Simulation summary

[rev-vdW-DF2] Zr on Mo's site beside an adatom of H in free-standing monolayer 2H-MoS2 (remark: the same atoms are lower as another defect; a lower bound, as the guest's own compounds aren't counted; not checked against measurements): E_form (neutral, Mo-rich, Zr ref. hcp Zr, H ref. H2 gas) = 0.00 eV, E_form (neutral, S-rich, Zr ref. hcp Zr, H ref. H2 gas) = -2.67 eV